Crystal & Space group & Method & Formation energy [eV/atom] \\
\hline
orthorhombic rhodium oxyhydroxide & P212121 & DFT (r2SCAN) & -1.0 \\
orthorhombic CrCs2As2 & Ibam & r2SCAN+rVV10 & -0.5 \\
cubic Ba3PN & Pm-3m & r2SCAN+rVV10 & -0.9 \\
CsRaBi & P4/nmm & DFT (PBE) & -0.6 \\
tetragonal CrRb3O4F & I4/mcm & DFT (r2SCAN) & -2.3 \\
BeBrF & P212121 & hybrid DFT (HSE06) & -2.2 \\
orthorhombic CrFe3O6 & Pna21 & r2SCAN+U & -1.8 \\
γ-GeSi2N4 & - & DFT (PBE) & -0.6 \\